Computed values

ordered K0.5Na2.5Bi (#123) by r2SCAN+rVV10 -> calculated direct band gap 0.19 eV
CeMn2O6 (P-31m) by r2SCAN+U (remark: the magnetic order is undecided) -> largest site-resolved magnetic moment 2.56 μ_B, saturation magnetisation μ_0M_s 0.00 T, energy of the lowest non-ferromagnetic order relative to the ferromagnetic state 0.0 meV per magnetic atom
CuHgPS4 (Pc) by r2SCAN+rVV10 -> formation energy per atom -0.31 eV per atom
H3Mn3NS3 (#11) by r2SCAN+rVV10 -> formation energy per atom -0.77 eV per atom
uranium manganese phosphide (UMn2P2) (#139) by DFT-PBE -> density 9.76 g/cm3, formation energy with respect to competing phases -43 meV/atom, energy of cohesion 5.01 eV per atom, DOS(EF) 0.74 per eV per atom
ordered Sr3Sb1.5P0.5 (#167) by r2SCAN+rVV10 -> atomic volume 35.8 Å3/atom
Ba-Ti-Ga-Bi compound BaTi3GaBi4 (#191), no spin by DFT (r2SCAN) -> formation energy per atom -0.39 eV per atom
mercury scandium oxide (HgSc2O4) (#12) by DFT (r2SCAN) -> magnetization M 0.00 Bohr magnetons per atom